DFT results

Calculations on Ca_Bi in BiLaO₃ (space group R3c, No. 161) with the study of a defect (r2SCAN, against HSE06's band edges) yield a defect formation energy for a midgap Fermi level, minimized over the allowed atomic chemical potentials of -0.59 eV.